Calculated properties

Within HSE06, the (F$_{\mathrm{O}}$ + Ge$_{\mathrm{La}}$) complex in A-La$_{2}$O$_{3}$ (remark: the host may rearrange around F_O–Ge_La(-2)) is found to have a (0/−2) CTL above the VBM of 4.39 eV, a (0/−2) CTL below the CBM of 0.91 eV, a (−2/−4) CTL above the VBM of 4.46 eV and a (−2/−4) CTL below the CBM of 0.84 eV.

Within r2SCAN with HSE06 band edges, Ba vacancy in Ba4RhSbO8 (Cmmm) (site 4j at 0 0.14 0.5) (remark: further charges may be stable) is found to have a (−1/−2) CTL above the VBM of 1.32 eV and a (−1/−2) CTL below the CBM of 0.52 eV.

The Ru$_{\mathrm{i}}$ defect in ferroelectric orthorhombic HfO$_{2}$ was studied in HSE06 (remark: further charges may be stable), where its (+4/+3) CTL above the VBM equals 0.74 eV, its (+4/+3) CTL below the CBM equals 5.34 eV, its (+3/+2) CTL above the VBM equals 1.67 eV, its (+3/+2) CTL below the CBM equals 4.42 eV, its (+2/0) CTL above the VBM equals 3.71 eV and its (+2/0) CTL below the CBM equals 2.37 eV.

Cr on Zn's site in BiZn2VO6 (P-1) (site 2i at 0.28 0.39 0.67) was studied in r2SCAN with HSE06 band edges, where its (+4/+3) CTL above the VBM equals 0.37 eV, its (+4/+3) CTL below the CBM equals 3.68 eV, its (+3/+2) CTL above the VBM equals 0.99 eV, its (+3/+2) CTL below the CBM equals 3.05 eV, its (+2/+1) CTL above the VBM equals 2.12 eV and its (+2/+1) CTL below the CBM equals 1.92 eV.

Within r2SCAN+rVV10 with HSE06 band edges, the Mg$_{\mathrm{Al}}$ defect in rhombohedral ordered In$_{0.5}$Al$_{0.5}$As (R3m, #160) is found to have a (0/−1) CTL above the VBM of 0.04 eV and a (0/−1) CTL below the CBM of 1.34 eV.

Within r2SCAN+rVV10 with HSE06 band edges, the Se$_{\mathrm{Cl}}$ defect in hexagonal AcCl$_{3}$ (P6$_{3}$/m, #176) (remark: further charges may be stable) is found to have a (0/−1) CTL above the VBM of 2.76 eV and a (0/−1) CTL below the CBM of 3.61 eV.

The Va$_{\mathrm{Mg}}$ defect in rhombohedral MgCN$_{2}$ (R$\bar{3}$m, #166) was studied in HSE06 (remark: further charges may be stable), where its (−1/−2) CTL above the VBM equals 0.93 eV and its (−1/−2) CTL below the CBM equals 4.15 eV.

Within PBE0, the (C$_{\mathrm{O}}$ + Fe$_{\mathrm{Ga}}$) complex in beta-Ga$_{2}$O$_{3}$ (remark: the host may rearrange around C_O–Fe_Ga(+6); C_O–Fe_Ga(+6) may not be converged; the host may rearrange around C_O–Fe_Ga(+5); C_O–Fe_Ga(+5) may not be converged) is found to have a (+6/+5) CTL above the VBM of 1.85 eV.

N on Se's site in rock-salt MgSe (Fm-3m) was studied in r2SCAN with HSE06 band edges (remark: further charges may be stable), where its (0/−1) CTL above the VBM equals 0.51 eV and its (0/−1) CTL below the CBM equals 2.14 eV.

Within DD-RSH-CAM, the Va$_{\mathrm{O}}$ defect in wurtzite ZnO (remark: further charges may be stable) is found to have a (+2/0) CTL above the VBM of 2.64 eV and a (+2/0) CTL below the CBM of 1.28 eV.

The P$_{\mathrm{Si}}$ defect in monoclinic Ag$_{2}$CdSiSe$_{2}$S$_{2}$ (C2, #5) was studied in r2SCAN with HSE06 band edges (remark: further charges may be stable), where its (+1/−1) CTL above the VBM equals 1.41 eV and its (+1/−1) CTL below the CBM equals 0.31 eV.

Within DD-RSH-CAM, the C$_{\mathrm{O}}$ defect in massicot (PbO) is found to have a (+4/+3) CTL above the VBM of 0.86 eV and a (+4/+3) CTL below the CBM of 2.53 eV.